HISS gives Pd4Te (P-421c) a density of states within about 0.2 eV of the Fermi level of 0.281 states/eV per atom.

DFT (PBEsol) gives the (110) cubic Cu2YLa surface (No. 225) (7.5 Å thick) (remark: doubtful) a density of states within about 0.2 eV of the Fermi level of 1.028 states/eV per atom.

r2SCAN meta-GGA predicts that ZrTiN (Pmn21) has a density of states within about 0.2 eV of the Fermi level of 0.456 states/eV per atom.

DFT (PBEsol) predicts that the (010) monoclinic VTi3C2N2 surface (No. 12) (7.5 Å thick) (remark: doubtful: the average over energy may be far from the value at the Fermi level itself, and can even change the other way) has a density of states within about 0.2 eV of the Fermi level of 0.475 states/eV per atom.